Simulation summary

| Crystal | Symmetry | System | measured | Theory | Remark | Result |
|---|---|---|---|---|---|---|
| In3AlN4 | Pm | (100)-plane biaxial strain: +0.75% | - | r2SCAN+D4 | - | hole eff. mass (directional harmonic avg.) 0.275 m_e |
| CsKH6SnO6 | R3 | - | - | r2SCAN | doubtful | hole eff. mass (directional harmonic avg.) 4.434 m_e |
| HfTiZr2O8 | I-42m | uniaxially strained by +0.75% along [001] | - | PBE | - | hole eff. mass (directional harmonic avg.) 1.683 m_e; strain energy 0.418 meV/atom; stress along the uniaxial loading direction (positive for tension) 1.867 GPa |
| Cd4SSeTe2 | Pm | at p = 1.5 GPa | - | PBE+D3 | doubtful | hole eff. mass (directional harmonic avg.) 0.147 m_e |
| ZnSe (zinc selenide) | - | uniaxially strained by -2.4% along [110] | unstrained ZnSe (F-43m): hole mass = 0.6 m_e (density-of-states) | PBEsol | - | hole eff. mass (directional harmonic avg.) 0.217 m_e; strain energy 3.456 meV/atom; stress along the uniaxial loading direction (positive for tension) -1.980 GPa |
| YSc2AlN4 | R3m | - | - | r2SCAN | - | hole eff. mass (directional harmonic avg.) 0.421 m_e |
| ferroelectric LiNbO3 | R3c | - | - | WC | doubtful | hole eff. mass (directional harmonic avg.) 1.902 m_e |
| cubic perovskite lanthanum aluminate | - | (111)-plane biaxial strain: +2.4%, cell clamped out of plane | - | rSCAN | - | hole eff. mass (directional harmonic avg.) 0.934 m_e |
| 4H-zinc sulfide | - | (0001)-plane biaxial strain: +0.75% | unstrained ZnS (phase not stated): hole mass = 0.58 m_e | PBEsol+U | - | hole eff. mass (directional harmonic avg.) 0.400 m_e |
| h-boron nitride | P63/mmc | (0001)-plane biaxial strain: -2% | - | non-SCC DFTB+LJ (tight binding) | doubtful | hole eff. mass (directional harmonic avg.) 0.876 m_e |
| PbSnSSe | Amm2 | -0.8% uniaxial strain along [100] | - | r2SCAN+rVV10 | - | hole eff. mass (directional harmonic avg.) 0.162 m_e |
| Ga2GeSiO7 | Cm | - | - | PBE | doubtful: it relaxed to a cell whose proportions differ from the given one's by over 8% | hole eff. mass (directional harmonic avg.) 2.197 m_e |
| high quartz (silica) | - | - | - | TPSS | doubtful | hole eff. mass (directional harmonic avg.) 2.852 m_e |
| Ga2PAs | P3m1 | on the lattice of Al2PAs | - | PBEsol | - | hole eff. mass (directional harmonic avg.) 0.152 m_e |
| SrO (strontium oxide) | Fm-3m | with the lattice vectors of BaO | unstrained SrO (cubic, Fm-3m): Young's modulus = 143 GPa (293 K, polycrystal average from single-crystal data); unstrained SrO (rocksalt, Fm-3m): shear modulus = 59 GPa | PBE+D3 | - | hole eff. mass (directional harmonic avg.) 0.867 m_e; G_VRH 25.90 GPa; isotropic Young's modulus in the Voigt–Reuss–Hill (VRH) scheme 58.44 GPa; single-crystal elastic constant C11 38.54 GPa; single-crystal elastic constant C12 20.04 GPa |
| ottemannite tin sesquisulfide | Pnma | - | - | LDA | - | hole eff. mass (directional harmonic avg.) 0.779 m_e |
| ZrTi3S8 | - | nanosheet | - | PBE | doubtful: the gap is so narrow that the bands may be inverted | hole eff. mass (directional harmonic avg.) 0.163 m_e |
| vacancy-ordered double perovskite cesium platinum iodide | - | (111)-plane biaxial strain: +0.8% | - | r2SCAN | doubtful | hole eff. mass (directional harmonic avg.) 0.945 m_e |
| Ge4SSeTe2 | - | sheet | - | rev-vdW-DF2 | - | hole eff. mass (directional harmonic avg.) 0.168 m_e |
| BPO4 (boron phosphate) | P1 | (001)-plane biaxial strain: -2% | - | PBEsol | doubtful | hole eff. mass (directional harmonic avg.) 4.272 m_e |
| PbZn3S4 | P3m1 | - | - | PW91 | - | hole eff. mass (directional harmonic avg.) 0.615 m_e |
| baddeleyite-type hafnium oxide | - | - | - | r2SCAN | - | hole eff. mass (directional harmonic avg.) 2.509 m_e |
| GeSi3O8 | Pmmm | - | - | PBEsol | - | hole eff. mass (directional harmonic avg.) 1.253 m_e |
| ScAlBN3 | P3m1 | - | - | LDA | - | hole eff. mass (directional harmonic avg.) 1.317 m_e |